DFT results

Formula & Space group & System & Theory & Remark & Result \\
\hline
IrRuMnNb (110) surface & F-43m, cubic & slab thickness = 4.4 Å & TM & - & net spin moment 0.95 Bohr magnetons per atom \\
AgCrTiS4 & I212121 & - & HISS & - & theoretical width of the largest electronic gap close to EF 0.941 eV; theoretical occupied-unoccupied gap 0.941 eV; largest on-site spin moment 2.951 μB \\
InRh₄Se₈ & I-4m2, tetragonal & Te dopant on a Se site (4-fold site), 1-in-16 replacement & BEEF-vdW & doubtful: it includes the strain energy of another functional's geometry & substitutional energy 0.27 eV \\
CuCo₇Nb₃Ti & R3m, rhombohedral & Ag dopant on a Cu site, 1-in-4 replacement & DFT (PBEsol) & - & substitutional energy 1.43 eV \\
trirutile Li₂GeF₆ (001) surface & - & slab thickness = 8.8 Å & hybrid DFT (HSE06) & - & avg. NN distance rNN 1.833 angstrom; extent of the slab's atomic coordinates along the surface normal 7.021 angstrom; minimum distance between any two atoms 1.786 angstrom \\
GaRuMg (110) surface & I4mm, tetragonal & slab thickness = 9.0 Å & hybrid DFT (HSE06) & - & E_vac − EF 4.23 eV \\
MoV₂Nb₈ (100) surface & C2/m, monoclinic & slab thickness = 7.5 Å & DFT (PBEsol) & - & DOS near EF (about ±0.2 eV) 1.343 states/eV per atom \\
Sr₃Ba₁₁ & C2/m, monoclinic & Ca dopant on a Sr site (12-fold site), 1-in-6 replacement & BEEF-vdW & doubtful: it includes the strain energy of another functional's geometry & substitutional energy 0.05 eV \\
Au₂RuY₃ & P4/mmm, tetragonal & - & DFT (PBEsol) & - & DOS near EF (about ±0.2 eV) 0.615 states/eV per atom; isotropic shear modulus μ (Hill approximation) 39.85 GPa; E_VRH 106.2 GPa; elastic tensor component C11 160.8 GPa; elastic tensor component C12 73.51 GPa; elastic tensor component C13 81.01 GPa \\
ordered Hf₀.₅Ti₀.₅Ni & R-3m, rhombohedral & - & DFT (PBEsol) & - & bulk modulus K 149 GPa \\
WHfSi₂C₄ & P3m1, trigonal & In dopant on a Si site (site 1 of 2), 1-in-8 replacement & hybrid DFT (HSE06) & doubtful: it includes the strain energy of another functional's geometry & substitutional energy 2.79 eV \\
Ca2Ir2GaSi & P4mm & - & r2SCAN+SOC & - & DOS near EF (about ±0.4 eV) 0.398 states/eV per atom \\